Computed values

Q: What does r2SCAN+rVV10 give for an N atom (bonded to 2 C and Hf; one of 3 alike) of intact adsorbed Hf(NEtMe)4 on α-cristobalite SiO2(101) surface with 4.9 F atoms per nm² (0.61 nm⁻² coverage)?
A: The minimum N–C bond length is 1.45 angstrom, the distance from N to its farthest bonded C neighbor is 1.46 angstrom, the d(N–Hf) is 2.03 angstrom and the perpendicular height above the outermost heavy atom of the adsorbate-free substrate is 2.7 angstrom.